## hexagonal CdSrOTe (space group P6_3mc, #186)
vdW-DF2 results
incompressibility: 41 GPa

## tetragonal Al2Co3W (space group P4/mmm, #123), +1.5% biaxial strain in the (001) plane, other dimensions held
HSE06 hybrid DFT results
remark: without LO-TO splitting
highest phonon wavenumber at q = 0 (without LO–TO splitting): 415 1/cm